formula, space group, system, theory, heat of formation [eV per atom], measured
Ta2Ni5, "Ibam, #72", -, r2SCAN meta-GGA, -0.25, -
CrP2O7, "P2_1, #4", -, r2SCAN+U+rVV10, -2.27, -
LiLaNi, "Cmcm, #63", -, r2SCAN meta-GGA, -0.16, -
ZrPtCd, "P6_3/mmc, #194", -, r2SCAN meta-GGA, -0.80, -
NbO2, I41/a, no spin, r2SCAN meta-GGA, -2.79, "NbO2 (tetragonal, I41/a): formation enthalpy = -807 kJ/mol (298 K)"
Y7Zr8IrN16, "P-1, #2", -, r2SCAN meta-GGA, -1.78, -
TiGeTe4, "P2/m, #10", -, r2SCAN+D4, -0.36, -
WB, I41/amd, -, r2SCAN meta-GGA, 0.83, "WB (α, tetragonal Bg α-MoB-type, I41/amd): formation enthalpy = -63 kJ/mol (298 K)"